| Compound | System | Method | Remark | ⁷¹Ga quadrupolar coupling constant C_Q [MHz] | Asymmetry ηQ of the quadrupole coupling tensor |
|---|---|---|---|---|---|
| amorphous InGaZnO4 | Ga atom (bonded to 4 O; 2.82 Å from the defect) at an O vacancy (charge +2; the missing O was bonded to 1 In and 2 Zn; nearest metals In at 2.2 Å, Zn at 2.4 Å, Zn at 2.5 Å, Ga at 2.7 Å and Ga at 2.8 Å) | r2SCAN | such values missed their lab check; a learned potential made the glass | 16.9 | 0.62 |